## layered hexagonal (held flat) Al0.67Sc0.33N with La on 16.7% of the cation sites, clamped to the wurtzite phase's (0001) plane at +1% biaxial strain, one quasi-random Al24Sc16La8N48 cell
PBEsol results
remark: not checked against measurements
lattice constant a: 3.454 Å
lattice constant c: 4.704 Å